| compound | symmetry | system | functional | remark | result |
|---|---|---|---|---|---|
| gas-phase dissociative ionization e⁻ + La(vinyl)3 → La(vinyl)2⁺ + C2H3 + 2 e⁻ | - | - | CCSD(T)//ωB97X-D3(BJ) | not checked against measurements | thermochemical threshold at 0 K 8.17 eV |
| low quartz (silica) | - | pair made of an O vacancy defect and F at the O position, M_tot = 1 μ_B at q = 0, M_tot = 0 μ_B at q = -1, metastable state at q = -1 | DD-r²SCAN | - | configuration coordinate displacement ΔQ for the 0/-1 transition 2.63 amu^½ Å; largest atomic displacement between the 0 and -1 charge states 0.33 Å |
| amorphous mixed oxide of indium, gallium and zinc in the atomic proportions 2:1:2 | - | O atom (bonded to 1 In, 1 Ga and 1 Zn; 3.30 Å from the defect) at interstitial H (charge +1; as a hydroxyl; nearest metals In at 2.6 Å, Zn at 2.7 Å, In at 2.7 Å, Ga at 2.7 Å and In at 3.0 Å) | r²SCAN | such values missed their lab check; a learned potential made the glass | ¹⁷O C_Q 5.40 MHz; EFG asymmetry parameter η 0.80 |
| amorphous SiOCN with 11% H (modelled as Si40O40N18C10H14) | - | reaction Si-N + H2S → Si-SH + H-N of one molecule with one Si-N bond, at one 1.72 Å bond picked for a low transition state, with the attacked Si bonded to 1 O and 3 N, and the leaving N to 1 H and 2 Si at angles of 116° and 116° to the bond | r²SCAN on r²SCAN+rVV10 geometries | barely checked against measurements; the glass is a bond-switching model; probably about 0.2 eV too low, to judge by coupled cluster on molecules; the attacked bond doesn't fully break | saddle-point energy (isolated molecule + pristine glass taken as zero) 0.47 eV; E_act with respect to the molecule's most favorable state next to the bond 0.69 eV |
| hydrolysis of the Mo–O bond in the MoO₃ cluster model MoO₂(OH)-OMoO₂OH by H2O in aqueous solution | - | no extra explicit waters, [etchant] = 1 mol/L, by hydrolysis | PBE0-D3(BJ)/SMD//B3LYP-D4 | this method missed its lab check; the change with temperature is unreliable; the metal has fewer neighbors than in many solids, so may react far more easily than its film; the metal may hold too few waters; ωB97M-V's barriers on metals are below measured ones; forms with a further bridge, which can be much lower, were left out | log10 of the per-bond transition state theory rate in s⁻¹ at 80 °C in pure H2O 6.9; log10 of the per-bond transition state theory rate in s⁻¹ at 160 °C in pure H2O 7.1 |
| rhombohedral perovskite lanthanum aluminate | - | Li at an interstitial site, lowest-energy structure on the migration pathway | HSE | rough, as the host's stress is far from linear; depends on the cell's size; not checked against measurements | relaxation volume in charge state +1 with the Fermi level at the valence band maximum 7.1 Å3; trace of the relaxation volume tensor for q = +1, EF at the CBM 5.7 Å3 |
| 4H-silicon carbide | P6₃mc, #186 | pair made of F at an interstitial site and F at the C position, quasi-cubic C site, spin moment 1 μB in charge state +1 and 0 μB in charge state 0 | HISS | such values missed their lab check | energy released on relaxing charge state +1 from the equilibrium geometry of charge state 0 to its own 0.15 eV; electron–phonon coupling strength (Huang–Rhys factor) in charge state +1, from the geometry of charge state 0 2.1; 1D effective phonon energy ħΩ, charge +1, +1/0 CCD 48 meV; energy released on relaxing charge state 0 from the equilibrium geometry of charge state +1 to its own 0.15 eV; electron–phonon coupling strength (Huang–Rhys factor) in charge state 0, from the geometry of charge state +1 2.0; 1D effective phonon energy ħΩ, charge 0, +1/0 CCD 45 meV |
| HfSiO₄ (hafnium silicate) | I4₁/amd, #141 | Ni at the Hf position | DD-RSH-CAM | this method missed its lab check on levels | emission bandwidth at 300 K for electron capture by a center of charge -1 0.87 eV |